| Crystal | Space group | Case | Functional | Remark | Result |
|---|---|---|---|---|---|
| hexagonal Hf5AlC2 | No. 187 | - | r2SCAN | doubtful | λ_e-ph 0.762 |
| tetragonal AuIn4AlTe8 | No. 111 | - | HSE06 | - | computed min. direct gap 1.050 eV |
| tetragonal CoAuSn4 | No. 123 | - | AM05 | - | N(E) within ~0.4 eV of E_F 0.513 states/eV per atom |
| Cd2C3 | C2/m | - | r2SCAN | - | V/N 15.1 Å³/atom |
| rhombohedral Sr2AuAl | No. 160 | - | AM05 | - | V/N 34.7 Å³/atom |
| tetragonal ZrGaSi2 | No. 139 | - | HSE06 | - | V/N 16.1 Å³/atom |
| rhombohedral CdSbAs | No. 160 | - | PBEsol | - | unit cell dimension a 3.842 Å; c-axis length 17.04 Å; theoretical density 7.070 g cm⁻³; average nearest-neighbour interatomic distance 2.806 Å; average distance from Cd to its 6 nearest neighbors 2.991 Å |
| K6Au2IBr3 | C2 | - | PBEsol | - | E_f -1.20 eV atom⁻¹ |
| orthorhombic Ir2In2B | No. 71 | - | MACE-MPA-0 (machine-learned potential) | - | V/N 16.2 Å³/atom |
| triclinic BeAl2Te3Se | No. 1 | -3% strain applied along the [100] axis | r2SCAN | - | strain energy 3.306 meV/atom; tension-positive uniaxial stress -1.241 GPa |
| rock-salt BP | - | - | GFN1-xTB (tight binding) | - | N(E) within ~0.2 eV of E_F 0.383 states/eV per atom; avg. Fermi velocity v_F 11.15 10⁵ m/s; energy difference ΔE with respect to the zincblende phase 957.6 meV/atom |
| tetragonal Al3PTe2 | No. 139 | - | r2SCAN | - | bulk modulus B_0 38 GPa |
| hexagonal BaPdO3 | No. 186 | - | LDA | - | computed band gap 1.51 eV |
| Be2Mg2STe3 | Pmm2 | - | PET-MAD-S 1.6 (machine-learned potential) | - | Voigt–Reuss–Hill shear modulus 23.95 GPa; Hill-averaged Young's modulus 61.62 GPa; ν (Hill average) 0.287; v_L (polycrystal) 4.490 km/s; transverse acoustic velocity v_T in polycrystalline form 2.456 km/s; Debye temperature from elastic constants 278.2 K |
| trigonal In3Al3Sb2As4 | No. 156 | - | MS0 | - | V/N 27.9 Å³/atom |
| Pd3Cd | Pm-3m | - | PBEsol | doubtful | avg. Fermi velocity v_F 3.371 10⁵ m/s |